{"compound": "hafnium tantalum carbide HfTa3C4", "space_group": "Pm-3m", "method": "r²SCAN", "K0 [GPa]": 316}
{"compound": "bismuth ruthenium oxide BiRuO5", "space_group": "P1", "method": "r2SCAN+rVV10", "K0 [GPa]": 28}
{"compound": "CaGe8Te24Y7", "space_group": "R3", "method": "r2SCAN+rVV10", "K0 [GPa]": 25}
{"compound": "scandium tungsten oxide Sc7W3O20", "space_group": "P21212", "method": "r2SCAN+U", "K0 [GPa]": 183}
{"compound": "Co4NNbTe4", "space_group": "I4/m", "method": "r²SCAN", "K0 [GPa]": 68}
{"compound": "niobium gallium antimonide NbGa7Sb8", "space_group": "F-43m", "method": "r²SCAN", "K0 [GPa]": 53}
{"compound": "sodalite-type zinc oxide", "measured": "ZnO (hexagonal, P63mc): bulk modulus 143.5 GPa (single crystal, 293 K, Reuss value from single-crystal elastic constants)", "method": "PBEsol", "K0 [GPa]": 116}
{"compound": "AlBaGeLiMgN4", "space_group": "I-4", "method": "r²SCAN", "K0 [GPa]": 114}
{"compound": "Y-Cu-Zn compound YCuZn", "space_group": "Pnma", "method": "r²SCAN", "K0 [GPa]": 81}
{"compound": "Ca7F2H12", "space_group": "C2/m", "method": "r²SCAN", "K0 [GPa]": 51}
{"compound": "scandium selenide Sc2Se", "space_group": "P4/nmm", "method": "r²SCAN", "K0 [GPa]": 81}
{"compound": "tantalum mercury carbide Ta2HgC", "space_group": "P63/mmc", "method": "r2SCAN+rVV10", "K0 [GPa]": 205}
{"compound": "NiCu4Zn4", "space_group": "I4/mmm", "method": "r²SCAN", "K0 [GPa]": 143}
{"compound": "molybdenum indium aluminum antimonide MoIn15Al16Sb32", "space_group": "P-42m", "method": "r2SCAN+rVV10", "K0 [GPa]": 52}
{"compound": "CaLaAlSi", "space_group": "Amm2", "method": "PBEsol", "K0 [GPa]": 55}
{"compound": "sodium gallium selenide NaGaSe2", "space_group": "I4/mcm", "method": "r2SCAN+rVV10", "K0 [GPa]": 34}